DFT results

With DFT-r2SCAN, we obtain for Ar at the Σ9 (114)[1-10] symmetric tilt grain boundary in bcc Mo (one solute atom per 0.84 nm²) (remark: only its sign was checked against measurements) a Δ(2γ_int) per solute atom in the Rice-Wang model, solute in the as-cleaved position (negative = embrittling) of -5.02 eV and a change in work of separation per unit area (solute left in its as-cleaved position) of -0.95 J/m^2.

With DFT-PBEsol, we obtain for Ta_Si at the (211) twin boundary in C11b MoSi₂ (1 solute atom per 0.85 nm²) (remark: not checked against measurements) a change in ideal work of separation per segregant atom, Rice-Wang thermodynamic model, segregant at its most favourable site on either fracture surface (negative if embrittling) of 0.72 eV.